First-principles data

wurtzite ZnO (space group P63mc), Al on Zn's site next to Cu on Zn's site, charge +1, spin 1/2, about Cs symmetry, nucleus: Cu with 4 O at 1.92 to 2.18 Å, part of the defect and with the most spin; HSE06 hybrid DFT; net spin on the atom (in its Voronoi cell): 0.791 electrons; net s spin on the atom (in its PAW sphere): 0.006 electrons; net p spin on the atom (in its PAW sphere): 0.008 electrons; net d spin on the atom (in its PAW sphere): 0.765 electrons
ZrO$_{2}$ in the antipolar Pbca structure, dual-substituted on the cation sublattice with 6.25% Ge and 6.25% Sn, zero external stress, random alloy modelled by one Zr$_{28}$Ge$_{2}$Sn$_{2}$O$_{64}$ SQS; r2SCAN meta-GGA (remark: not checked against measurements); calculated band gap (counting any defect levels): 3.87 eV